Crystal; System; Functional; Remark; ²H QCC (C_Q) [MHz]; Electric-field-gradient (EFG) asymmetry η
amorphous phase of InGaZnO4 (3 K/ps quench); "H atom (neighbours Zn at 1.66 Å (which has 3 O), Zn at 1.69 Å (3 O); nearest O at 2.65 and 2.87 Å) at an O vacancy holding one H (charge +1; as H on metal; the missing O was bonded to 2 Ga and 2 Zn; nearest metals Zn at 1.6 Å, Zn at 2.2 Å, Ga at 2.3 Å, Ga at 2.6 Å and Ga at 3.5 Å)"; LAK on r2SCAN geometries; "such values missed their lab check, which had only other elements; a learned potential made the glass"; 0.050; 0.85